Computed values

[r2SCAN+rVV10] Li₂Pb₂S₃ (C2/m): magnetic moment per atom = 0.0 μ_B/atom
[DFT-r2SCAN] Co₂B (I4/mcm): magnetic moment per atom = 0.9 μ_B/atom [measured: saturation moment per atom = 0.507 μB (Al2Cu type, bulk magnetic measurements)]